DFT results

Within GGA-PBEsol, Ti₂RuB₂ [#127] is found to have a formation energy per atom of -0.94 eV atom⁻¹.
Within PET-OMAD-S (machine-learned potential), Nb₂CN [#36] is found to have a formation energy per atom of -0.85 eV atom⁻¹.
BiSbSTe₂ [#12] was studied in SevenNet-0+D3(BJ) (machine-learned potential), where its formation energy per atom equals -0.24 eV atom⁻¹.
ordered Na₀.₅Li₂.₅H₂At [#21] was studied in GGA-PBEsol, where its formation energy per atom equals -0.59 eV atom⁻¹.
YPtAs [#187] was studied in GGA-PBEsol, where its formation energy per atom equals -1.24 eV atom⁻¹.
Within DFT-LDA, YCd2NbO6 [R3] is found to have a formation energy per atom of -2.56 eV atom⁻¹.
Within LAK, Cs2HgPbS4 [C2] (remark: doubtful: it includes the strain energy of another functional's geometry) is found to have a formation energy per atom of -0.76 eV atom⁻¹.
CoNiGeSi [Pmc21] was studied in r²SCAN, where its formation energy per atom equals -0.29 eV atom⁻¹.
Within TPSS, RuRh₃ [#65] is found to have a formation energy per atom of 0.03 eV atom⁻¹.
Within r²SCAN, TiMo₂CN₂ [#156] is found to have a formation energy per atom of -0.72 eV atom⁻¹.
Cu₂PtNi [#47] was studied in vdW-DF-C09, where its formation energy per atom equals -0.01 eV atom⁻¹.
YScSe₂O₆F₂ [#6] was studied in optB88-vdW (remark: doubtful: it includes the strain energy of another functional's geometry), where its formation energy per atom equals -2.51 eV atom⁻¹.